Simulation summary

rhombohedral ordered Cd₀.₅Hg₀.₅S₀.₅Te₀.₅ (R3m), (11-20) surface, 8.7 Å film by DFT (LDA) (remark: doubtful: it includes the strain energy of another functional's geometry) → surface energy 0.32 J/m2
hcp Ru (P63/mmc), (10-10) surface, 9.3 Å film by DFT-PBEsol → mean distance to the nearest neighbour 2.592 Å, distance between the film's outermost nuclei 7.528 Å, shortest distance between two atoms 2.573 Å
rhombohedral BiSbSeTe₂ (R3m), two-dimensional crystal, 2 layers by PBE+D3 (remark: doubtful) → ionization potential 5.03 eV
triclinic ReSb₄ (P-1) by MACE-MPA-0 (machine-learned potential) → formation energy 0.22 eV/atom
monoclinic niobium diarsenide (C2/m), (0 1 0) surface, 6.8 Å film by DFT-PBE → mean distance to the nearest neighbour 2.574 Å, distance between the film's outermost nuclei 5.216 Å, shortest distance between two atoms 2.502 Å
tetragonal SrCo₂As₂ (I4/mmm) by optB88-vdW → density of states within about 0.2 eV of the Fermi level 1.022 states/eV per atom
Hf2Sn2S3Se5 (Cm), sheet, 1 layer by rev-vdW-DF2 → electron effective mass 0.61 m_e
tetragonal CuSnAs₂ (I-42d), (1 1 0) surface, 6.2 Å film by RPBE → density of states within about 0.2 eV of the Fermi level 0.327 states/eV per atom
trigonal Cs₂LiGaF₆ (P-3m1) by PBE0 → calculated widest gap near the Fermi level 9.573 eV, calculated gap between filled and empty levels 9.573 eV
trigonal ordered Mg₀.₅Cd₀.₅S (P3m1) by DFT (LDA) → lattice constant a 4.029 Å, lattice constant c 6.506 Å
Si3Ge3N8 (Pm), neutral Ge vacancy (site 2 of 3), 28-atom cell by DFT-PBE → net spin moment of the cell 4.002 μB, largest spin moment on one atom 0.605 μB
CoNiGeSi (Pmn21), Ga substituting for Co, 12.5% Ga by DFT-PBEsol → density of states within about 0.4 eV of the Fermi level 0.330 states/eV per atom
trigonal Ru₂PtNi (P3m1), (11-20) surface, 6.7 Å film by PET-OMat-S (machine-learned potential) → surface energy 2.58 J/m2
monoclinic ordered Zr₀.₅Ti₀.₅AsBr (P2/m), two-dimensional crystal, 2 layers by PBE+D3(BJ) → work function 4.88 eV
3R-gallium selenide, two-dimensional crystal, 2 layers by PBE+D4 → electron affinity 4.01 eV [measured: GaSe (phase not stated): electron affinity = 3.35 eV]
tetragonal SrCu₂Sb₂ (P4/nmm), (1 0 0) surface, 11.3 Å film by DFT-r2SCAN → density of states within about 0.2 eV of the Fermi level 0.288 states/eV per atom